Calculated properties

When Zr3Ni3Sb4 (zirconium nickel antimonide) [I-43d] is calculated with Meep, on r2SCAN+rVV10 with the gap of HSE06, the extinction ratio of the wire grid at 193 nm is 22.0 dB and the wire grid polarizer transmission (193 nm) is 32 %. We ran Meep, on r2SCAN with the gap of G0W0 from r2SCAN on NaSrZrSbO6 [F-43m] (gap: G0W0, wavelength: 193, period: 100, width: 30, height: 150) and found that its extinction ratio of the wire grid at 193 nm is 0.3 dB and its wire grid polarizer transmission (193 nm) is 96 %.